Within r2SCAN+rVV10, a (010) slab of strontium tin selenide (SrSn₂Se₅) (Pbam, orthorhombic) is found to have a specific surface energy of 0.45 J m-2. Within r2SCAN+rVV10, the (0001) surface of Li2MgSn2Se4 (R3m) is found to have a specific surface energy of 0.35 J m-2. Within r2SCAN+rVV10, a (100) slab of thallium copper vanadium selenide (Tl₂CuVSe₄) (P2/c, monoclinic) is found to have a specific surface energy of 0.21 J m-2. A (112̄0) slab of lithium strontium arsenide (LiSrAs) (P6₃/mmc, hexagonal) was studied in r2SCAN+rVV10, where its specific surface energy equals 0.83 J m-2. Within r2SCAN, AgYBr₂Cl₂ (100) (Cmmm, orthorhombic) is found to have a specific surface energy of 0.07 J m-2. A (105) slab of lanthanum platinum antimonide (La₂PtSb₂) (I4̄2d, tetragonal) was studied in r2SCAN+rVV10, where its specific surface energy equals 1.06 J m-2. A (0001) slab of potassium niobium selenide (KNbSe₂) (P6₃/mmc, hexagonal) was studied in r2SCAN+rVV10, where its specific surface energy equals 0.65 J m-2. The (110) surface of α-WB (I41/amd) was studied in PBEsol, where its specific surface energy equals 2.77 J m-2.